First-principles data

hydroxylated α-quartz SiO<sub>2</sub>(0001) with 9.7 geminal silanols per nm², after adsorption of 5.6 HF per nm², 1.44 nm² cell by r²SCAN+rVV10 -> HOMO level of the slab relative to vacuum -8.09 eV, LUMO energy of the slab with respect to the vacuum level -1.85 eV
partially Cl-substituted Si(111):H (one H per top Si atom, 7.8 H nm⁻² exchanged for Cl), 1.15 nm² cell by HSE06//r²SCAN+rVV10 (remark: r2SCAN+rVV10 missed its lab check on level shifts) -> HOMO level of the slab relative to vacuum -6.25 eV, LUMO energy of the slab with respect to the vacuum level -4.63 eV
amorphous Si<sub>3</sub>N<sub>4</sub> with 4.3 × 10¹⁴ F/cm² and 4.3 × 10¹⁴ NH/cm², inhibitor layer of aniline (bound by aniline → C6H6N* + H*, opening a bond of the surface), 1.16 nm² cell, 0.9 molecules per nm² by r²SCAN+rVV10 (remark: one patch of a glass that a learned potential made; the slab has a lower form; this layer may not form) -> E<sub>HOMO</sub> − E<sub>vac</sub> of the slab -5.80 eV, lowest unoccupied level of the slab relative to vacuum -1.62 eV
Ge(111), with one H on each top Ge atom, 1.25 nm² cell by r²SCAN+rVV10 -> HOMO level of the slab relative to vacuum -4.54 eV, LUMO energy of the slab with respect to the vacuum level -3.73 eV
bare (-111) surface of monoclinic HfO<sub>2</sub>, 1.31 nm² cell by r²SCAN+rVV10 -> HOMO level of the slab relative to vacuum -6.86 eV, LUMO energy of the slab with respect to the vacuum level -2.30 eV